Computed values

Compound & Symmetry & Method & Highest spin moment of any atom [μ_B] \\
\hline
SbNiO3 & R3 & DFT (LDA) & 1.309 \\